Computed values

- Hg3Zn4S7 [I-4m2], neutral Hg vacancy (site 1 of 2), 28-atom cell, from the pure elements: LDA (remark: doubtful: it includes the strain energy of another functional's geometry) formation energy 3.27 eV
- Ni2Se3 (10-11) surface [R-3c], thickness t = 7.5 Å: LDA work function 5.50 eV
- VRh [Cmmm]: BEEF-vdW density of states within about 0.2 eV of the Fermi level 0.758 states/eV per atom, mean Fermi velocity 2.769 10⁵ m/s
- Rh2FeSe4 [P-1], Cu_Fe center, site fraction 1/4: r2SCAN density of states within about 0.4 eV of the Fermi level 0.391 states/eV per atom, spin polarisation near the Fermi level -4.76 %, net spin moment of the cell 3.567 μB, largest spin moment on one atom 3.303 μB